{"formula": "B4CO4", "sg": "I-4, No. 82", "xc": "evGW0@r²SCAN", "calculated electronic band gap [eV]": 8.00}
{"formula": "Sr4O2IBr3", "sg": "Cm, No. 8", "xc": "DSH", "calculated electronic band gap [eV]": 6.22}